amorphous phase of InGaZnO₄ (270 K/ps quench), In atom (bonded to 6 O; 3.76 Å from the defect) (the lower in coupling of 2 such) at an O vacancy with one H 4.6 Å away (charge +1; as H on metal; the missing O was bonded to 1 In and 3 Zn; the metals nearest to the vacant site are Zn at 1.9 Å, Zn at 2.3 Å, In at 2.6 Å, Zn at 2.9 Å and Ga at 3.2 Å) by HSE06 on r2SCAN geometries (remark: such values missed their lab check, which had only other elements; a learned potential made the glass; includes a lasting rearrangement of the glass; the sign means little, as η is near 1) → ¹¹⁵In NQCC (C_Q) -215 MHz
amorphous In-Ga-Zn oxide (In:Ga:Zn = 10:1:1), In atom (bonded to 6 O at 2.06 to 2.46 Å), defect-free, quenched sample 7 by LAK on r2SCAN geometries (remark: such values missed their lab check, which had only other elements; a learned potential made the glass) → ¹¹⁵In NQCC (C_Q) -293 MHz